Calculations on a Sb substitutional on Ca (SbCa) in CaF2 (calcium fluoride) in Fm-3m with G0W0@r²SCAN + r²SCAN relaxation energies (remark: an unsure finite-size correction; the host's gap may be too narrow; not converged with the cell's size; not checked against measurements) yield a transition level above valence band (-2/-3) of 9.28 eV. With rev-vdW-DF2, we obtain for Ru(cyclo[CH2CHCHCHCHCH])(cymene) adsorbed on Ru(10-15) (cymene: p-cymene) a net Bader charge on the adsorbate of -0.69 e, a work function change on adsorption (one adsorbate per 1.69 nm²) of -1.06 eV and a highest harmonic wavenumber of the adsorbate of 3061 cm-1. With PBE0-D3(BJ)//ωB97X-D3(BJ), we obtain for the dissociative (e,2e) reaction of gas-phase SiH3F leading to neutral SiH2F and the H⁺ ion (remark: not checked against measurements) a thermochemical threshold energy at 0 K of 17.42 eV. With binary-encounter-Bethe (BEB) theory on Hartree-Fock orbitals with an ωB97M-V threshold, we obtain for gaseous ClNO2 (name: nitryl chloride) (remark: not checked against measurements) a peak total electron-impact ionization cross section of 6.60 Å² and an electron energy at the peak of the ionization cross section of 93 eV. With r²SCAN, we obtain for an O atom (bonded to 2 In, 1 Ga and 1 Zn; 3.11 Å from the defect) at an O vacancy (charge +2; the missing O was bonded to 2 In and 2 Zn; nearest metals In at 2.0 Å, Zn at 2.5 Å, In at 2.6 Å, Zn at 3.1 Å and Zn at 3.3 Å) in amorphous InGaZnO4 of low density (5.53 g/cm³) (remark: not checked against measurements; a learned potential made the glass; includes a lasting rearrangement of the glass; without the cell's charged background, about 0.2 eV higher per unit of positive charge; with the core hole its sign may differ) an initial-state O 1s binding-energy shift (relative to its element's mean in the defect-free film) of 0.13 eV and an initial-state O 1s binding-energy shift (relative to the same atom without the defect) of -0.32 eV. Calculations on P in the symmetric tilt Σ3(112)/[1-10] GB of fcc Ir (one solute atom per 0.72 nm²) with r²SCAN (remark: this method missed its lab check) yield a segregation energy from a substitutional site in bulk Ir (negative if bound) (most stable site) of -1.37 eV. Calculations on fluorinated monoclinic HfO2(001), with 7.6 bridging F per nm², after adsorbing 3.8 HF per nm² (1.05 nm² cell) with r²SCAN+rVV10 (remark: the starting surface has a lower form) yield a number of broken back bonds in the cell of 0.0. Calculations on gaseous Sn4(C5H2F6O4)2 (C5H2F6O4 has SMILES [O-]C([O-])(CC([O-])([O-])C(F)(F)F)C(F)(F)F) (from the crystal with space group I41/a, 2 formula units per primitive cell) with rev-vdW-DF2 yield a dipole moment of 0.00 D and a mean Sn-O bond length of 2.182 Å. With harmonic transition-state theory on r²SCAN+rVV10//rev-vdW-DF2, we obtain for BH3* → BH2* + H* on Mo(110) precovered with 1.7 (CH3)3CN/nm² (1.75 nm² cell) (remark: the same calculation in rev-vdW-DF2 missed its lab check on clean surfaces' barriers; any barrier to entering the layer is left out) a log10 of the reaction probability per collision from the gas (300 °C, if the layer doesn't block it) of 0.0. Calculations on a loss peak (mostly the umbrella of CH3 bonded to Si) in the infrared difference spectrum (after less before, reacting groups only, field normal to the surface, 20 cm-1 line width) of the step SiH2CH3* → SiH* + CH4(g) (at two bonded surface atoms (Si-SiH2CH3 and Si-H)) on otherwise H-covered Si(110) (1.3 nm² cell) with r²SCAN+rVV10 (remark: the product may have lower forms) yield a harmonic wavenumber of 1261 cm-1. With ωB97M-V/SMD//B3LYP-D4, we obtain for the first intermediate in the aqueous cleavage of the Si-O bond of Si(OH)3-OZr(OH)3 (a cluster model of a silicate of Zr) by OH⁻ (3 further explicit waters, etchant at 1 mol/L, associative path; at this point: adduct) a Si-O Wiberg bond order (bond to the leaving group) of 0.60, an intrinsic atomic orbital charge on the central Si of 1.88 e and an intrinsic atomic orbital charge on the leaving O of -0.85 e. Calculations on an S atom (bonded to H and C, and to Si of the surface) of intact adsorbed MeSH on dried amorphous SiO2 surface with strained, exposed Si and a free OH density of 1.4 nm⁻² (coverage 0.69 per nm²) with HSE06 ΔSCF on r²SCAN+rVV10 geometries (remark: its lab check passed, but had no case like this; one small patch, and a learned potential made the glass; the surface is metastable, as it has a lower form) yield a core-level S 2p3/2 binding energy (from the vacuum level of the adsorbate-free surface, calibrated to one measured line) of 171.24 eV. Calculations on the gas-phase dissociative ionization e⁻ + AlMe2(CH2tBu) → AlMe(CH2tBu)⁺ + CH3 + 2 e⁻ with r²SCAN-D4//ωB97X-D3(BJ) (remark: not checked against measurements) yield a thermochemical threshold energy at 0 K of 9.03 eV. With r²SCAN, we obtain for C occupying an interstitial site at an asymmetric Σ = 75 grain boundary (52.2°, boundary planes (3 -4 0) and (2 -11 10)) in CsCl-type NiAl (site ranked 1 of 108 from the most stable by a learned potential, 0.81 solute atoms per nm²) (remark: not checked against measurements; may depend on the cell's size) a segregation energy from its most stable site in bulk NiAl (negative if bound) of -2.02 eV. Calculations on the reaction Cu(tfac)* + Htfac(g) → Cu(tfac)2* + 0.5 H2(g) (tfac = trifluoroacetylacetonate) at the added Cu atom (originally bonded to 3 Cu) on adatom-bearing Cu(111) (1.37 nm² cell) with RPBE//r²SCAN+rVV10 (remark: not checked against measurements; a state may be metastable; crowded by its periodic images) yield a reaction energy of the ligand's uptake of 1.89 eV. Calculations on TaF5_ad on N-term. ε-TaN(10-11) with optB88-vdW//rev-vdW-DF2 (remark: the same calculation in rev-vdW-DF2 missed its lab check on binding energies; some starts fell apart, so it may be short-lived) yield a harmonic free energy of adsorption at 10 Pa (200 °C) of -2.06 eV, a harmonic free energy of adsorption at 10 Pa (300 °C) of -1.77 eV and a harmonic free energy of adsorption at 10 Pa (400 °C) of -1.48 eV. Calculations on interstitial C at the C core of the basal 30° Shockley partial in SiC in P63mc (4H polytype, Burgers vector 1/3⟨1-100⟩, line along ⟨11-20⟩, glide plane (0001), core structure: glide set, with its core atoms paired along the line, one defect per 12.3 Å of line) with r²SCAN yield a relaxation volume (in the bulk, charge 0) of 13.3 Å³. With transition-state theory on rev-vdW-DF2//r²SCAN+rVV10, we obtain for tetrakis(dimethylamido)hafnium adsorbed on (2×1)-O/W(110) with 1/2 ML of O at 3-fold sites (1.13 nm² cell, gas at 10 Pa) (remark: not checked against measurements; the adsorbed molecule has a nearly broken bond) a log10 of the equilibrium fractional coverage by the intact molecule, ignoring reactions (250 °C) of 0.0. Calculations on the reaction RhCl(PF3)2(g) + O2(g) → Rh(s) + 2 POF3(g) + 1/2 Cl2(g) with ωB97M(2) with measured sublimation enthalpies (remark: the same calculation in ωB97M-V missed its lab check) yield a reaction enthalpy at 298 K of -5.13 eV. With B2GP-PLYP-D3(BJ)//ωB97X-D3(BJ), we obtain for the gas-phase dissociation NiMe → Ni + CH3 (remark: not checked against measurements; the double hybrid and the other functionals disagree; spin-contaminated) a bond dissociation energy at 0 K of 1.63 eV. With r²SCAN, we obtain for an O atom (bonded to 3 In; 2.91 Å from the defect) at an O vacancy holding two H (charge +2; as one H on metal and a hydroxyl; the missing O was bonded to 3 In and 1 Ga; nearest metals Ga at 1.8 Å, In at 2.3 Å, In at 2.5 Å, In at 2.5 Å and Ga at 3.6 Å) in amorphous mixed oxide of indium, gallium and zinc in the atomic proportions 2:1:2 (remark: such values missed their lab check; a learned potential made the glass) a quadrupole coupling C_Q of ¹⁷O of 5.01 MHz and a field-gradient asymmetry η of 0.35. With rev-vdW-DF2, we obtain for surface-bound CH3CH2CH3 on aluminum-terminated Al3Ta(110) a zero-point energy change on adsorption of 0.01 eV, a net Bader charge on the adsorbate of -0.07 e, a work function change on adsorption (one adsorbate per 1.4 nm²) of -0.06 eV and a highest harmonic wavenumber of the adsorbate of 3000 cm-1. With scalar-relativistic r²SCAN, we obtain for an isolated neutral Al–Y atom pair (lowest electronic state found, spin-unrestricted) an expectation value of S² (0.2 Å apart) of 2.01, an expectation value of S² (0.25 Å apart) of 2.00, an expectation value of S² (0.3 Å apart) of 2.00, an expectation value of S² (0.35 Å apart) of 2.00, an expectation value of S² (0.4 Å apart) of 2.00 and an expectation value of S² (0.45 Å apart) of 2.01. Calculations on H on Ge's site in diamond-cubic Ge in Fd-3m (charge -3, H relaxed off the site, like an interstitial beside a vacancy, no free-carrier scattering, 1e20 defects/cm³) with PBEsol (partly with r²SCAN force constants) + T-matrix and Boltzmann transport (remark: the same calculation in r2SCAN missed its lab check on dopants that give free carriers; rough, as its electronic state depends on the k-points; the host's gap nearly or wholly closes in this functional; rough, as an atom is too loosely held to be harmonic; sensitive to a small gap between the defect's levels) yield a mean phonon-defect scattering rate from the mass change alone (0.5 THz) of 0.013 ns⁻¹, a mean phonon-defect scattering rate from the mass change alone (1 THz) of 0.21 ns⁻¹, a mean phonon-defect scattering rate from the mass change alone (1.5 THz) of 1.3 ns⁻¹, a mean phonon-defect scattering rate from the mass change alone (2 THz) of 7.1 ns⁻¹, a mean phonon-defect scattering rate from the mass change alone (3 THz) of 37 ns⁻¹ and a mean phonon-defect scattering rate from the mass change alone (4 THz) of 12 ns⁻¹. Calculations on polar orthorhombic (Pca21) HfO2 with Lu on 6.25% of the cation sites and Nb on 6.25% of the cation sites (stress-free, one quasi-random Hf28Lu2Nb2O64 cell, single domain, axis 1 the long one and 3 along the polarization as counted from fluorite) with r²SCAN (remark: not checked against measurements) yield a piezoelectric constant d33 of -1.5 pm/V, a piezoelectric constant d31 of -4.4 pm/V, a piezoelectric constant d32 of -1.8 pm/V, a piezoelectric constant d15 of -3.5 pm/V, a piezoelectric constant d24 of 7.3 pm/V and a piezoelectric constant d33,f of a clamped film (along c) of -3.24 pm/V. With LAK on r²SCAN geometries, we obtain for an O atom (bonded to 3 Ga at 1.82 to 1.88 Å) in a-Ga-Zn-O (cation ratio Ga:Zn = 1:1) (defect-free, quenched sample 2) (remark: such values missed their lab check; a learned potential made the glass) a quadrupole coupling C_Q of ¹⁷O of 5.67 MHz. With rev-vdW-DF2, we obtain for the reaction 1/2 [Cu(iPr-amd)]2(g) + 3 Al(CH3)3(g) + 7/2 H2(g) → CuAl2(s) + Al(iPr-amd)(CH3)2(g) + 7 CH4(g) (iPr-amd: N,N'-diisopropylacetamidinate) (remark: this method missed its lab check, putting depositions too far uphill) an electronic reaction energy of -7.23 eV, a reaction free energy with each gas at 1 bar (200 °C) of -6.58 eV, a reaction free energy with each gas at 1 bar (300 °C) of -6.57 eV and a reaction free energy with each gas at 1 bar (400 °C) of -6.54 eV. Calculations on the reaction O-H* + MoO2Cl2 → O-MoO2Cl* + HCl at a full inhibitor layer of acetic acid (bound by AcOH + OH* → C2H3O2* + H2O; 3.4 per nm²) on amorphous WO3, OH coverage 4.1 nm⁻² (native WOx model) (1.46 nm² cell, gas at 10 Pa) with transition-state theory on rev-vdW-DF2//r²SCAN+rVV10 (remark: not checked against measurements; an unconfirmed saddle; one patch of a glass that a learned potential made; with estimated vibrations) yield a Arrhenius activation energy of the reaction from the adsorbed state (400 °C) of 1.49 eV, a log10 of the rate constant of the reaction from the adsorbed state in s⁻¹ (400 °C) of 2.0, a log10 of the reverse rate constant in s⁻¹ (400 °C) of 8.1 and a log10 of the reaction probability per collision (400 °C) of -11.0. With PBE0-D3(BJ)/SMD//B3LYP-D4 with 12 explicit outer waters, we obtain for the half-cell reaction [SbCl2(OH)4]⁻ + 2 H⁺ + 2 e⁻ ⇌ [SbCl2(OH)2]⁻ + 2 H2O (aqueous) (remark: the method's mean absolute error on like measurements is 0.19 V) a standard reduction potential vs SHE of 0.74 V. Calculations on the gas-phase dissociation HfCl(NMe2)2⁺ → Hf(NMe2)2 + Cl⁺ with ωB97M-V//ωB97X-D3(BJ) (remark: not checked against measurements) yield a dissociation energy at 0 K of 12.16 eV. Calculations on (Sc, Li) co-doped anatase TiO2 (1 Sc_Ti + 1 Li_i in 8 f.u.) (lowest arrangement found, stress-free, space group Cmm2, the ideal anatase cell's axes a ≤ b) with LDA (remark: not checked against measurements; functionals give different space groups; the cell is polar, so this may be a frozen ferroelectric's response; includes local shifts around the defects) yield an ionic polarization from formal charges of 2.4 μC/cm². Calculations on an O atom (bonded to 2 In and 2 Ga; 3.09 Å from the defect) at an O vacancy holding one H (charge -1; as H on metal; the missing O was bonded to 2 Ga and 1 Zn; nearest metals In at 1.8 Å, Zn at 2.1 Å, Ga at 2.7 Å, In at 3.0 Å and Ga at 3.1 Å) in amorphous mixed oxide of indium, gallium and zinc in the atomic proportions 1:1:2 with LAK on r²SCAN geometries (remark: such values missed their lab check; a learned potential made the glass; it may ionize in a larger cell; metals trap two of the electrons, and in HSE06 such forms are almost never as stable as charge +1) yield a quadrupole coupling C_Q of ¹⁷O of 1.57 MHz.